Simulation summary

Th solute occupying a host-atom site in the Σ5 (210)/[001] symmetric tilt GB of fcc Ir, one Th atom per 0.17 nm² of boundary, pulled along its normal at 0 K with the lateral lattice held, 30-site bicrystal 3.9 Å across at its narrowest with boundaries 13 Å apart; DFT (PBEsol) (remark: not checked against measurements; usually a few % past an instability); ideal tensile strength σ_max (peak normal stress): 25.2 GPa
amorphous indium gallium zinc oxide with an atomic ratio of In:Ga:Zn = 1:3:6, O atom (bonded to 3 Zn; 2.74 Å from the defect) at an O vacancy holding one H (charge -1; as H on metal; the missing O was bonded to 1 Ga and 3 Zn; nearest metals Ga at 1.7 Å, Zn at 2.0 Å, Zn at 2.7 Å, Zn at 3.1 Å and Zn at 3.2 Å); DFT (r2SCAN) (remark: not checked against measurements; a learned potential made the glass; it may ionize in a larger cell; metals trap two of the electrons, and in HSE06 such forms are almost never as stable as charge +1; without the cell's charged background, about 0.2 eV higher per unit of positive charge; with the core hole its sign may differ); ΔEB(O 1s, initial state) with respect to the pristine-film O average: -0.27 eV; change in the atom's initial-state O 1s binding energy on introducing the defect: 0.05 eV